YGaF₆ in Fm3̄m, +1% biaxial strain in the (001) plane
functional: DD-r2SCANH
theoretical minimum direct band gap: 12.98 eV

CsLaTe₂O₈ in P3̄m1
functional: r²SCAN
theoretical minimum direct band gap: 3.635 eV

chalcopyrite ZnSnAs₂
functional: PBE0
theoretical minimum direct band gap: 1.241 eV
experimental value: band gap 0.73 eV (chalcopyrite, at Γ)

TiSiC₂ in R3m, +0.5% uniaxial strain along [0001]
functional: sX-LDA
theoretical minimum direct band gap: 1.922 eV

Mg₃AlGaSe₆ in R3m, +3% uniaxial strain along [1-100], other dimensions held
functional: r2SCAN+D3(BJ)
remark: doubtful: the gap is so narrow that the bands may be crossed or inverted
theoretical minimum direct band gap: 0.130 eV

Bi₃SbO₂Te₄ in Cm, on the lattice of Bi3SbO2Se4
functional: WC
theoretical minimum direct band gap: 0.469 eV

B₆O in R3̄m, at 4 GPa
functional: optPBE-vdW
theoretical minimum direct band gap: 2.066 eV

ZnCd₂Al₂S₆ in P1
functional: HSE
theoretical minimum direct band gap: 3.320 eV